Calculated properties

compound; space group; system; method; remark; result
α-cristobalite SiO2(101) with a single-silanol density of 4.9 nm⁻²; -; band of the O-H stretch of OH bonded to Si (2 modes per cell) at the reacting site after the step O-HfBr3* + H2O → O-HfBr2(OH)* + HBr (earlier: HfBr4 binds at O-H and loses Br as HBr), 1.6 nm² surface cell; PBEsol; "such values missed their lab check in r2SCAN+rVV10; the product may have lower forms"; mean harmonic wavenumber weighted by IR intensity 3614 cm^-1
N_O-H complex near the a-Al2O3/a-InGa3Zn2O8 interface; -; within non-crystalline InGa3Zn2O8, 0.2 Å from interface no. 1; HSE06; one site in one model; total spin magnetization in charge state 0 0.00 Bohr magnetons
polar o-phase ZrO2 (Pca21, No. 29) with Se at an anion-site fraction of 3.12%; -; Pbcm-mediated uniform switching, O displaced through the metal planes, Zr32O62Se2 supercell, no external stress; r²SCAN+rVV10; not checked against measurements; "polarization switching barrier 77.9 meV per formula unit; energy offset of the reversed-polarization state from the starting state, without dopant migration 0.1 meV per formula unit; Psp (half the switching charge along c) 55.4 μC/cm2"
β-Si3N4(0001) with NH2 at 6.0 × 10¹⁴ cm⁻² and NH at 6.0 × 10¹⁴ cm⁻²; -; "reaction N-SiHCl2* + H → N-SiCl2* + H2 (hydrogen abstraction by a radical; following N-H* + SiHCl3 → N-SiHCl2* + HCl; the grafted Si is bonded to one NH of the surface), cell area 1.50 nm²"; HSE06-D3(BJ)//r²SCAN+rVV10 with a CCSD(T) cluster correction; not checked against measurements; "reaction energy from separated reactants to separated products -0.55 eV; ΔE_rxn from separated reactants to products still adsorbed on the surface -0.60 eV; gaseous product desorption energy 0.05 eV"
H loss from adsorbed SiH2Cl2 to give SiHCl2* and H* on the Co/Si termination of CoSi(100) after preadsorption of 3.4 CO/nm²; -; supercell area of 1.17 nm²; rev-vdW-DF2; "this method missed its lab check on clean surfaces' barriers; the clean surface's value is doubtful"; ΔΔE_TS (covered − clean, each vs. gas phase) -0.09 eV
(001)-oriented BaTiO3/BaZrO3 perovskite superlattice; -; 1 and 1 cation planes in turn, stress-free, space group Amm2, pseudocubic axes a ≤ b; PBEsol on r²SCAN+rVV10 geometries; this method missed its lab check; "aa component of the electronic dielectric tensor 5.11; high-frequency relative permittivity ε∞ in the b direction 5.11; optical-frequency dielectric constant for E ∥ c 5.37"
wurtzite AlN; P63mc; Li on Al's site, charge -1, spin 1/2, about C3v symmetry, nucleus: Al with 4 N at 1.82 to 1.92 Å, 3.77 Å from the atom with the most spin, mean of 6 alike; DD-PBE0 on HSE06 geometries; the isotropic part lacks core polarization; "²⁷Al isotropic hyperfine coupling constant -1.42 MHz; b(²⁷Al) = (A∥ − A_iso)/2 0.33 MHz"
cubic Ni3Si; Pm-3m; calcium incorporated on the silicon sublattice; r2SCAN; not checked against measurements; defect formation energy of dissolved Ca, chemical potentials fixed by bulk Ca and bulk Si 3.37 eV
GaN; -; gallium interstitial adjacent to boron incorporated on the gallium sublattice, charge 0, spin 1/2, about Cs symmetry, nucleus: Ga with 3 N at 1.93 to 1.95 Å and 1 B at 2.02 Å, 2.74 Å from the atom with the most spin; DD-PBE0 on HSE06 geometries; the isotropic part lacks core polarization; "isotropic hf interaction constant a of ⁶⁹Ga 884 MHz; dipolar hyperfine coupling T(⁶⁹Ga) (A∥ = A_iso + 2T) 61.3 MHz"
0.25 ML O(fcc)/Ir(111)-(2×2); -; "surface Ir atom (bonded to H and 9 Ir; 1.2 Å below the adsorbate-free surface's top heavy atom) beside intact adsorbed AlH3(NMe3), surface concentration Γ = 0.98 nm⁻²"; RPBE ΔSCF on r²SCAN+rVV10 geometries; "its lab check passed, but had no case like this; at best metastable, as a reacted form is lower"; "BE(Ir 4f7/2) relative to the Fermi edge with single-line experimental calibration 60.20 eV; ΔBE(Ir 4f7/2) vs. the substrate peak -0.61 eV"
indiffusion of atomic oxygen at the silicon/titanium-terminated TiSi(210) surface; -; axes b < c < a, the most weakly bound atom of an adsorbed layer of 5.1 O atoms/nm² (5 per cell), with the others left on the surface, from its most stable site on the surface to that up to 2.15 Å deep; r²SCAN+rVV10 on rescaled rev-vdW-DF2 geometries; "not checked against measurements; the saddle leads to a state with a displaced host atom"; overall activation energy (no ZPE) 1.94 eV
amorphous HfSiO4; -; reaction Hf-O + H2S → Hf-SH + H-O of one molecule with one Hf-O bond, at one 2.07 Å bond picked as typical, with the attacked Hf bonded to 6 O, and the leaving O to 1 Si and 2 Hf at angles of 100° and 141° to the bond; r²SCAN+rVV10; a learned potential made the glass; zero-point energy correction to the pre-reaction complex energy (relative to the free gas and the empty glass) 0.15 eV
amorphous InGaZnO4 with 6.9 OH per nm²; -; "band of the rock of CH3 bonded to Si (the 2nd highest in wavenumber of 3 such; one mode per cell) at the reacting site before the step O-H* + O-SiMe2(NMe2)* → (O)2SiMe2* + HNMe2 (earlier: SiMe2(NMe2)2 binds at O-H and loses NMe2 as HNMe2), 1.2 nm² cell"; rev-vdW-DF2; "not checked against measurements; one small patch, and a learned potential made the glass"; absolute IR intensity A per cell (E-field perpendicular to the surface) 0.1 km/mol
Pca2₁ Hf0.5Zr0.5O2 with 3.12% La on cation sites and 1.56% H on anion sites; -; unstressed, a single quasi-random Zr16Hf15LaO63H supercell, uniform P reversal in which polar and spacer layers trade places; PBEsol; "the same calculation in r2SCAN+rVV10 missed its lab check; another path to the same state is lower; real films switch at far lower fields"; "theoretical intrinsic coercivity from the steepest slope of the polarization-reversal path, forward 15.9 MV/cm; intrinsic switching field from the maximum slope of the energy path, backward 13.8 MV/cm"
bare Si0.5Ge0.5(100), with buckled dimers (p(2×2)); -; "etch step (*Ge)(*GeF)(*Si)SiF → the surface without it + SiF2(g) (SiF2 leaving, with its neighbour's F; once the site has reacted with 1 F2), 1.22 nm² cell"; rev-vdW-DF2//r²SCAN+rVV10; "r2SCAN+rVV10 missed its lab check on barriers; for the first to leave a perfect terrace; it's only for a move to another site; one random arrangement of the alloy; the saddle may be that of another motion"; "E_act (from an intermediate) 2.29 eV; activation energy Ea of the reverse reaction from an intermediate 0.98 eV; max(E_later − E_earlier) over all pairs of states on the reaction pathway, desorption included 2.62 eV"
[Ge(OH)6]²⁻ + C6H6O3 ⇌ [Ge(C6H5O3)(OH)5]²⁻ + H2O in water; -; ligand, in any protonation state: maltolate; ωB97M-V/SMD//B3LYP-D4 with 12 explicit outer waters; not checked against measurements, and ωB97M-V/SMD's mean absolute error on binding constants is 2.5 log units; "log K at 25 °C 3.6; ΔrG⦵(25 °C) -20.4 kJ/mol"
hydroxylated β-Ga2O3(010), with 5.8 terminal OH and 5.8 bridging OH per nm²; -; reaction OH* + N2H4 → NHNH2* + H2O (surface group's replacement), 1.37 nm² cell; RPBE//r²SCAN+rVV10; "not checked against measurements; the barrier may be largely the molecule's release from another site"; "activation barrier from the adsorbed state 1.09 eV; transition-state energy relative to the separated reactants 0.58 eV; reverse barrier height with respect to the products in their adsorbed state 0.01 eV"
Re_5 cluster on monolayer WS2; -; lowest-energy isomer identified, without surface reaction; rev-vdW-DF2; the same calculation in r2SCAN+rVV10 missed its lab check; "excess energy per atom relative to the bulk metal 3.39 eV; energy released per atom on forming the adsorbed cluster from free gas-phase atoms (positive if exothermic) 4.69 eV"
H-terminated Si(100)-(2×1) (one H per dimer atom); -; "C atom (in C6H14O3V; bonded to 3 H and C; one of 4 alike) of the adsorbed product of the step Si-H* + VO(OiPr)3 → Si-VO(OiPr)2* + iPrOH, surface concentration Γ = 0.85 nm⁻²"; HSE06 ΔSCF on r²SCAN+rVV10 geometries; "its lab check passed, but had no case like this; the product may have lower forms"; C 1s core-level binding energy (CLBE, from the surface's pre-adsorption vacuum level, aligned to one measured peak) 289.71 eV
amorphous Ga-Zn oxide (Ga:Zn = 1:5); -; O atom (bonded to 4 Zn at 1.91 to 2.07 Å), defect-free, quenched sample 4; HSE06 on r²SCAN geometries; "such values missed their lab check; a learned potential made the glass"; ¹⁷O QCC (C_Q) -2.25 MHz
fluorinated monoclinic ZrO2(-111), with 18.0 F per nm²; -; "reaction Zr* + 4 F* + 2 CF3COOH(g) → Zr vacancy + ZrF2(CF3COO)2(g) + 2 HF(g) at a top Zr atom (originally bonded to 6 F; already out on the surface, 6.4 Å from its lattice site), in a rebuilt form of the surface, 1.33 nm² cell"; rev-vdW-DF2//r²SCAN+rVV10; "r2SCAN+rVV10 missed its lab check on which materials etch; the surface has many rebuilt forms, and lower ones may exist; the surface is metastable, as it has a lower form"; overall reaction energy, normalised to the number of atoms removed 2.58 eV
bare CoSi2(111), ending in a Si-Co-Si trilayer; -; ordered monolayer of the carboxylic acid C19H38O2 (R-COOH → RCOO* + ½ H2, R = octadecyl), coverage 3.28 molecules nm⁻², 2 per surface cell; BEEF-vdW on rev-vdW-DF2 geometries; not checked against measurements; "reaction energy per molecule relative to the uncoated surface and gas-phase molecules (negative = favorable) -1.95 eV; substrate workfunction (WF) before SAM deposition 5.37 eV"
thermal-mode ALD of RhAl, step 1 RhCl3, step 2 AlCl3, step 3 H2, on the RhAl(110) growth surface with both Al and Rh in the terminating layer; -; doses: 10 Pa for 2 s then 100 Pa for 10 s then 100 Pa for 10 s, with 5 s purges; a mean-field microkinetic model on rev-vdW-DF2 (worse than guessing on published processes); "this model missed its lab check; growth from the precursor alone may be false; saturation is unsure, as dense layers rebuild the surface; unlimited, CVD-like growth from an endless supply of gas, off the film's composition; growth may be false, as a reactant would probably just condense"; net Al growth per cycle at 200 °C 0.073 atoms/nm²
amorphous Na2Si2O5; -; one H2O molecule; rev-vdW-DF2 on r²SCAN+rVV10 geometries; "not checked against measurements; a learned potential made the glass; for the intact gas, which may also react with the glass"; solution energy at the most stable site (relative to the free gas, negative if bound, median of 5 cells) -1.03 eV
amorphous Ga-Zn-O with Ga:Zn = 2:1; -; Ga atom (bonded to 4 O at 1.80 to 1.88 Å), defect-free, melt-quenched sample 7; HSE06 on r²SCAN geometries; "such values missed their lab check; a learned potential made the glass"; quadrupole interaction constant C_Q of the ⁷¹Ga nucleus -10.1 MHz
H elimination from adsorbed Rh(CH2CHCH2)(CO)2 to adsorbed Rh(CH2CHCH)(CO)2 on Si-terminated RhSi(011) (MnP-type, lattice axes b < a < c) carrying 7.6 I/nm²; -; supercell area of 1.58 nm²; optB88-vdW//rev-vdW-DF2; "the same calculation in rev-vdW-DF2 missed its lab check on clean surfaces' barriers; the layer rearranges into a higher form than its reference, and a lower one may exist; only an estimate, as no saddle converged"; Ea,app (from the gas-phase reactant) 2.38 eV
amorphous Ni55W45 with one added Hf atom; -; initially placed in the largest voids and relaxed, averaged over sites; PBEsol on r²SCAN geometries; "not checked against measurements; a learned potential made the glass"; "solution energy referenced to bulk Hf -0.39 eV; saddle-point solution energy of the lowest-barrier hop vs. bulk Hf 2.45 eV"
baddeleyite-type HfO2; -; zirconium incorporated on the hafnium sublattice adjacent to strontium incorporated on the hafnium sublattice, charge -1, spin 1/2, about C1 symmetry, nucleus: Hf with 7 O at 1.97 to 2.28 Å, 2.1 Å from the atom with the most spin; r²SCAN on HSE06 geometries; the isotropic part lacks core polarization; "isotropic hyperfine coupling constant of ¹⁷⁷Hf -19.5 MHz; dipolar ¹⁷⁷Hf hyperfine coupling constant T (A∥ = a_iso + 2T) -1.07 MHz"
HF2⁻ attack on a Ga(OH)F(H2O)-NHGa(OH)2(H2O) cluster representing GaN with Ga–N bond rupture in aqueous medium; -; 3 added explicit waters, c(etchant) = 1 mol/L, via initial addition of the new group to the metal; ωB97M-V/C-PCM//B3LYP-D4; "this method missed its lab check; includes the metal's uptake of water; the metal may hold too few waters; forms with a further bridge, which can be much lower, were left out"; Gibbs free energy of the product complex relative to the separated reactants at 25 °C -54.2 kJ/mol
a Si dangling bond (backed by two Si and one O) with B in place of the Si near the interface of SiO2 on Si0.75Ge0.25(001) strained to Si; -; 0.8 Å into the Si0.75Ge0.25 from interface 2; HSE06; "one site in one model; shallow levels aren't counted"; stable charge state across the Si0.75Ge0.25 band gap 0.00 e
ferroelectric Pca2_1 HfO2(111) film sandwiched between Ru(0001) electrodes under short-circuit conditions; -; 6 cation planes thick, hcp Ru strained to fit the film, abrupt single-domain model, polarization counted from cubic fluorite, with 1/2 O removed and 1/2 F added for each outermost cation at its top interface, polarized toward the top interface; LDA on r²SCAN+rVV10 geometries; the same calculation in HSE06 missed its lab check; "electron barrier height for polarization directed away from the interface 1.72 eV; electron barrier Φe at the interface with positive bound polarization charge 1.82 eV; depth of the valence-band maximum below the electrode Fermi level (P away from the interface) 2.54 eV; hole Schottky barrier height with polarization pointing toward the interface 2.43 eV"
interstitial H in amorphous In-Si-Zn oxide (In:Si:Zn = 3:1:2); -; 18 sampled sites that can trap electrons, Fermi level at the conduction band minimum; HISS; "a learned potential made the glass; not checked against measurements"; "fraction of sites where charge state +1 has the lowest formation energy 83 %; fraction of sites where charge state -1 has the lowest formation energy 17 %"